Computed values

We ran HSE06@PBE on MgZn7O8 (space group Cm) (+1.6% biaxial strain in the (100) plane, other dimensions held) and found that its computed bandgap energy is 2.8 eV. When LiLa2FeO6 (space group R-3) (uniaxial strain ε = -1.5% along [0001]) is calculated with HISS (remark: not the ground state), the computed bandgap energy is 2.9 eV.